formula; symmetry; method; result; measured
Na₂PdO₃; C2/m; DFT (r2SCAN); "density 5.03 g/cm³; energy above competing phases -119 meV/atom; cohesive energy 3.71 eV/atom"; Na2PdO3 (hexagonal, α-NaFeO2 type, R-3m): density = 4.92 g/cm³ (X-ray density, X-ray diffraction)
Li2CaCd; Fm-3m; DFT (r2SCAN); "density 3.03 g/cm³; cohesive energy 1.73 eV/atom; states at Fermi level 0.734 per eV per atom"; -
zircon-type LuVO4; I41/amd; r²SCAN+rVV10; "density 6.35 g/cm³; energy above competing phases -200 meV/atom; cohesive energy 6.78 eV/atom"; density = 6.23 g/cm³ (zircon type)
hexagonal trisodium antimonide; P6₃/mmc; DFT (r2SCAN); "density 2.72 g/cm³; energy above competing phases -88 meV/atom; cohesive energy 2.02 eV/atom"; density = 2.67 g/cm³ (Na3As type)
CdB₂₁N₂₁; P3; r²SCAN+D4; "density 2.09 g/cm³; energy above competing phases 38 meV/atom"; -
In₄S₃; Pnnm; DFT (r2SCAN); "density 5.05 g/cm³; energy above competing phases 17 meV/atom; cohesive energy 3.23 eV/atom"; -
Li₇NiMo₂O₁₀; P1; r²SCAN+U; "density 4.26 g/cm³; energy above competing phases 42 meV/atom"; -
MgPtGe; Pnma; DFT (r2SCAN); "density 9.51 g/cm³; energy above competing phases -5 meV/atom; cohesive energy 4.40 eV/atom; states at Fermi level 0.29 per eV per atom"; -
LiRh2Si2; I4/mmm; DFT (r2SCAN); "density 5.78 g/cm³; energy above competing phases 35 meV/atom; cohesive energy 5.10 eV/atom; states at Fermi level 0.42 per eV per atom"; -
Li₂Al₂Te₃Se; C2; r²SCAN+rVV10; "density 3.95 g/cm³; energy above competing phases 8 meV/atom; cohesive energy 3.54 eV/atom"; -
ScCd₃; P6₃/mmc; DFT (r2SCAN); "density 7.52 g/cm³; energy above competing phases -26 meV/atom; cohesive energy 2.05 eV/atom; states at Fermi level 0.55 per eV per atom"; -
TiCrH₄; P4/mmm; DFT (r2SCAN); "density 4.13 g/cm³; energy above competing phases -3 meV/atom; cohesive energy 3.20 eV/atom; states at Fermi level 0.24 per eV per atom"; -
cadmium carbodiimide; R-3m; r²SCAN+rVV10; "density 4.85 g/cm³; energy above competing phases -27 meV/atom; cohesive energy 4.71 eV/atom"; -
Zr₅Ga₃; P6₃/mcm; DFT (r2SCAN); "density 6.76 g/cm³; energy above competing phases 0 meV/atom; cohesive energy 5.20 eV/atom; states at Fermi level 0.63 per eV per atom"; -
SrPbMgS4; I-4; DFT (r2SCAN); "density 3.97 g/cm³; energy above competing phases 201 meV/atom"; -
chromium disulfide; C2/m; r²SCAN+rVV10; "density 3.64 g/cm³; cohesive energy 4.16 eV/atom"; -
erbium(III) phosphate; I4₁/amd; DFT (r2SCAN); "density 6.25 g/cm³; energy above competing phases -177 meV/atom"; -
In₂Ta₄O₁₁; R-3c; DFT (r2SCAN); "density 8.75 g/cm³; cohesive energy 6.68 eV/atom"; -
NbSeBr; C2/m; r²SCAN+D4; "density 5.78 g/cm³; states at Fermi level 0.246 per eV per atom"; -
ThGeSb; P4/nmm; DFT (r2SCAN); "density 8.64 g/cm³; energy above competing phases 167 meV/atom; cohesive energy 4.77 eV/atom; states at Fermi level 0.51 per eV per atom"; -
RaBeCl₄; I4₁/a; r²SCAN+rVV10; "density 3.95 g/cm³; energy above competing phases 18 meV/atom; cohesive energy 4.13 eV/atom"; -
CuAu₅; P-62m; DFT (r2SCAN); "density 17.30 g/cm³; energy above competing phases 31 meV/atom; states at Fermi level 0.30 per eV per atom"; -
Nb₃Mo₄Pd; Im-3m; rev-vdW-DF2; "density 9.83 g/cm³; states at Fermi level 1.15 per eV per atom"; -
PdSBrCl; P-1; r²SCAN+rVV10; "density 4.49 g/cm³; cohesive energy 3.00 eV/atom"; -